Compound & System & Method & Remark & SD of E$_{form}$ over sites (charge state +1) [eV] \\
\hline
low-density amorphous InGaZnO$_4$ (5.53 g/cm³) with one O atom replaced by F & E$_F$ at the conduction band edge, referenced to half the total energies of F$_2$ and O$_2$ & HISS & a learned potential made the glass; not checked against measurements & 0.44 \\